DFT results

Compound & Symmetry & Case & Functional & Result & expt. \\
\hline
KNaCl2 & Pmmn & - & r²SCAN+rVV10 & volumetric mass density 2.11 g/cm3; atomization energy per atom 3.35 eV per atom & Na0.5K0.5Cl (alloy, Fm-3m): density = 2.0538 g/cm³ (X-ray density from lattice constant) \\
KNO2W & C2/c & - & r²SCAN+rVV10 & volumetric mass density 4.99 g/cm3; decomposition energy ΔE_d (compound minus competing phases) 50 meV atom⁻¹; atomization energy per atom 5.74 eV per atom & - \\
marcasite-type OsSb2 & - & temperature: 300 & Boltzmann equation in PET-OMAD, on a structure that the potential relaxed and DFT didn't & average κ_L at room temperature (MLIP, BTE) 18.44 W/mK; κ_L along the highest-κ_L direction (BTE, MLIP, 300 K) 21.10 W/mK; lattice contribution to the thermal conductivity at room temperature, minimized over direction (Boltzmann equation, ML interatomic potential) 15.96 W/mK; anisotropy factor κ_lat(max)/κ_lat(min) at room temperature from the BTE with MLIP force constants 1.32; Tr(κ_L)/3 of the isotope-pure crystal at room temperature from the phonon Boltzmann equation with an ML interatomic potential 18.78 W/mK; phonon ⟨Γ/ω⟩ at room temperature (MLIP, BTE) 0.3 % & - \\
BaLi8Pd & Fm-3m & - & r2SCAN meta-GGA & magnetic moment 0.0 μB/atom & - \\
Al3BS6 & P1 & - & r2SCAN meta-GGA & volumetric mass density 2.44 g/cm3; atomization energy per atom 4.48 eV per atom & - \\
Hf2I3N3Zr & Pmmn & - & r²SCAN+rVV10 & energy separation to the next band at the valence band maximum 0.23 eV; minimum energy separation to the next conduction band for states near the CBM 1.11 eV; smallest separation ΔE_min to the next band for near-edge hole states 0.13 eV; energy separation between the CBM and the opposite-spin conduction band edge 0.00 eV; magnitude of the exchange splitting of the valence band edge 0.00 eV; avg. intralayer electron eff. mass 0.31 m₀ & - \\
CsRbF2 & Fm-3m & - & r2SCAN meta-GGA & E_f -2.8 eV per atom & - \\
BaSbTe5Zr2 & Imm2 & - & r²SCAN+rVV10 & flat-surface solar absorptance 57 %; LSPR quality factor −ε′/ε″ (λ = 633 nm) 0.00; spectral reflectance at 633 nm 39 % & - \\